Task: estimate the PBE0@PBE result for rock salt NaH.
Answer: theoretical lowest direct bandgap 6.452 eV

Measurements on bulk AlAs (F-43m) find a smallest direct gap of 3.0 eV (approximate).
Task: estimate the HSE06+D3(BJ) result for a (110)-oriented cubic AlAs surface (thickness t = 12.2 Å).
Answer: theoretical lowest direct bandgap 2.310 eV

Task: estimate the HSE06@PBE result for thenardite (Na2SO4) (Fddd).
Answer: theoretical lowest direct bandgap 7.011 eV

Task: estimate the HSE06@PBE result for Sn3S2Se4 (C2/m).
Answer: theoretical lowest direct bandgap 1.442 eV

Measurements on La2O3 (C-form, Ia-3) find an optical gap of 5.6 eV (film, onset of strong absorption, UV absorption edge).
Task: estimate the revPBE result for the (0001) surface of hexagonal La2O3 (P-3m1) (6.2 Å film).
Answer: theoretical lowest direct bandgap 3.994 eV

In the lab, bulk GaAs (sphalerite, F-43m) shows a band gap of 1.43 eV (at Γ).
Task: estimate the HSE06@PBE result for a (110)-oriented zinc blende GaAs surface (F-43m) (thickness t = 10.1 Å).
Answer: theoretical lowest direct bandgap 1.677 eV

Q: What does RPBE+D3 give for the (11-20) surface of InGaNAs (P3m1) (7.4 Å film)?
A: The theoretical lowest direct bandgap is 0.564 eV.

Q: What does r2SCAN+D3(BJ) give for a sheet of BiSbSeTe2 (R3m) (3 layers)?
A: The theoretical lowest direct bandgap is 0.421 eV.